Simulation summary

We ran r2SCAN ΔSCF on r2SCAN+rVV10 geometries on a C atom (in a molecule with no bond to the surface; bonded to 3 H and Si; one of 6 alike) of intact adsorbed SiMe3(NHSiMe3) on amorphous Si3N4 with 4.3 NH2 and 4.3 NH per nm² (coverage 0.86 per nm²) (remark: its lab check passed, but had no case like this; one small patch, and a learned potential made the glass; the surface is metastable, as it has a lower form) and found that its C 1s core ionization energy (relative to the vacuum level of the surface with no adsorbate, calibrated using one experimental peak) is 288.27 eV.
When a C atom (in a molecule with no bond to the surface; bonded to 4 C) of intact adsorbed tBuCOOH on α-cristobalite SiO2(101) with 2.4 OSiMe3 and 2.4 OH per nm² (coverage 0.61 per nm²) is calculated with HSE06 ΔSCF on r2SCAN+rVV10 geometries (remark: its lab check passed, but had no case like this; one of several forms of this termination; at best metastable, as a reacted form is lower), the C 1s core ionization energy (relative to the vacuum level of the surface with no adsorbate, calibrated using one experimental peak) is 290.63 eV.
We ran HSE06 ΔSCF on r2SCAN+rVV10 geometries on a C atom (in CO; bonded to O, and to Al of the surface) of the adsorbed product of the step CCTBA → CO* + C11H10Co2O5* (CCTBA dissociates at its Co-C bond) on bare α-Al2O3(0001) (coverage 0.73 per nm²) (remark: its lab check passed, but had no case like this; the product may have lower forms; less sure, as electrons probably drifted into a level that the hole pulls down; functionals disagree widely) and found that its C 1s core ionization energy (relative to the vacuum level of the surface with no adsorbate, calibrated using one experimental peak) is 294.28 eV.
We ran HSE06 ΔSCF on r2SCAN+rVV10 geometries on a C atom (bonded to H and 3 F) of intact adsorbed CHF3 on bare monoclinic HfO2(001) (coverage 0.95 per nm²) (remark: its lab check passed, but had no case like this; the surface is metastable, as it has a lower form; a bond of the surface opens; less sure, as electrons probably drifted into a level that the hole pulls down) and found that its C 1s core ionization energy (relative to the vacuum level of the surface with no adsorbate, calibrated using one experimental peak) is 299.40 eV.
When a C atom (bonded to 3 H and C; one of 6 alike) of intact adsorbed Mo(NtBu)2(NMe2)2 on bare Cu(111) surface (areal coverage of 0.67 per square nanometer) is calculated with r2SCAN ΔSCF on r2SCAN+rVV10 geometries (remark: its lab check passed, but had no case like this; the hole is probably overscreened in this small cell; a charge-transfer final state, so the main line may lie higher), the C 1s core-level binding energy relative to E<sub>F</sub> (calibrated against one experimental peak) is 285.23 eV.
We ran r2SCAN ΔSCF on r2SCAN+rVV10 geometries on a C atom (in C11H19O2; bonded to 4 C; one of 2 alike) of reacted 2,2,6,6-tetramethyl-3,5-heptanedione (enol) (split into C11H19O2 (on Mo) and H (on O)) on p(2×1)-O/Mo(110) (0.5 ML, threefold hollow) (areal coverage of 0.55 per square nanometer) (remark: its lab check passed, but had no case like this; other products may be lower) and found that its C 1s core-level binding energy relative to E<sub>F</sub> (calibrated against one experimental peak) is 285.49 eV.
When a C atom (in C6H18N3Ti; bonded to 3 H and N; one of 6 alike) of the adsorbed product of the step Ti(NMe2)4 → Ti(NMe2)3* + NMe2* on bare Ni(111) surface (areal coverage of 1.20 per square nanometer) is calculated with RPBE ΔSCF on r2SCAN+rVV10 geometries (remark: its lab check passed, but had no case like this; the product may have lower forms; the hole is probably overscreened in this small cell; a charge-transfer final state, so the main line may lie higher), the C 1s core-level binding energy relative to E<sub>F</sub> (calibrated against one experimental peak) is 285.99 eV.
We ran RPBE ΔSCF on r2SCAN+rVV10 geometries on a C atom (bonded to H and 2 C, and to Ta of the surface; C-C 1.52 Å, C-surface Ta 2.27 Å) of intact adsorbed Ru(EtCp)2 on TaN(100) (cubic, clean, distorted) (areal coverage of 0.65 per square nanometer) (remark: its lab check passed, but had no case like this; the thin slab distorts; the surface is metastable, as it has a lower form; a lower magnetic state wasn't used; partly dissociated, with a bond stretched by over 18%; the slab is probably too thin, so it may be 0.4 eV off; a bond of the surface opens) and found that its C 1s core-level binding energy relative to E<sub>F</sub> (calibrated against one experimental peak) is 283.72 eV.
When a C atom (in C2H5S; bonded to 2 H, C and S) of reacted EtSH (split into C2H5S (on Si) and H (on C)) on clean (11-20) surface of the 4H polytype of SiC (areal coverage of 0.93 per square nanometer) is calculated with HSE06 ΔSCF on r2SCAN+rVV10 geometries (remark: its lab check passed, but had no case like this; other products may be lower), the C 1s core ionization energy (relative to the vacuum level of the surface with no adsorbate, calibrated using one experimental peak) is 290.14 eV and the ΔE<sub>B</sub>(C 1s) relative to the substrate line is 2.25 eV.
When a C atom (bonded to 3 H and N; C-N 1.45 Å; one of 3 alike) of intact adsorbed HfCp(NMe2)3 on 2×1-reconstructed Si(100) slab with both atoms of every dimer singly F-terminated (areal coverage of 0.85 per square nanometer) is calculated with PBEsol ΔSCF on r2SCAN+rVV10 geometries (remark: its lab check passed, but had no case like this; partly dissociated, with a bond stretched by over 18%; at best metastable, as a reacted form is lower), the C 1s core ionization energy (relative to the vacuum level of the surface with no adsorbate, calibrated using one experimental peak) is 291.50 eV.
We ran r2SCAN ΔSCF on r2SCAN+rVV10 geometries on a C atom (bonded to H and 2 C; one of 2 alike) of intact adsorbed MgCp2 on bare GaAs(110) (coverage 0.74 per nm²) (remark: its lab check passed, but had no case like this; partly dissociated, with a bond stretched by over 18%) and found that its C 1s core ionization energy (relative to the vacuum level of the surface with no adsorbate, calibrated using one experimental peak) is 288.80 eV.
We ran PBEsol ΔSCF on r2SCAN+rVV10 geometries on a C atom (in C2H6In; bonded to 3 H and In; one of 2 alike) of the adsorbed product of the step InMe3 → InMe2* + Me* on clean (100) surface of TiN (areal coverage of 0.86 per square nanometer) (remark: its lab check passed, but had no case like this; the product may have lower forms) and found that its C 1s core-level binding energy relative to E<sub>F</sub> (calibrated against one experimental peak) is 283.78 eV.
We ran PBEsol ΔSCF on r2SCAN+rVV10 geometries on a C atom (in a molecule with no bond to the surface; bonded to N and 2 C; C-N 1.36 Å, C-C 1.40 to 1.41 Å) of intact adsorbed benzotriazole on Ru(0001) fully covered with fcc-site H (areal coverage of 0.99 per square nanometer) (remark: its lab check passed, but had no case like this; a charge-transfer final state, so the main line may lie higher) and found that its C 1s core-level binding energy relative to E<sub>F</sub> (calibrated against one experimental peak) is 285.62 eV.
We ran PBEsol ΔSCF on r2SCAN+rVV10 geometries on a C atom (bonded to H and 2 C, and to Ir of the surface; C-C 1.48 to 1.51 Å, C-surface Ir 2.10 Å; one of 3 alike) of intact adsorbed RuCp2 on bare Ir(111) (coverage 0.98 per nm²) (remark: its lab check passed, but had no case like this; partly dissociated, with a bond stretched by over 18%; at best metastable, as a reacted form is lower) and found that its C 1s core-level binding energy relative to E<sub>F</sub> (calibrated against one experimental peak) is 283.82 eV.
When a C atom (in CH3O; bonded to 3 H and O) of the adsorbed product of the step MeOH → OMe* + H* (MeOH dissociates at a bond to H) on bare InAs(110) (coverage 0.64 per nm²) is calculated with PBEsol ΔSCF on r2SCAN+rVV10 geometries (remark: its lab check passed, but had no case like this; the product may have lower forms), the C 1s core ionization energy (relative to the vacuum level of the surface with no adsorbate, calibrated using one experimental peak) is 289.97 eV.
We ran PBEsol ΔSCF on r2SCAN+rVV10 geometries on a C atom (in C6H16N, which has no bond to the surface; bonded to 2 H, N and C; one of 3 alike) of reacted NEt3 (turned into C6H16N (with H from the slab, with no bond to the surface)) on (001)-oriented anatase TiO<sub>2</sub> after surface hydroxylation (4.7 × 10¹⁴ terminal OH groups/cm²) (areal coverage of 0.78 per square nanometer) (remark: the real surface's full reconstruction is left out; other products may be lower) and found that its C 1s core ionization energy (relative to the vacuum level of the surface with no adsorbate, calibrated using one experimental peak) is 292.24 eV.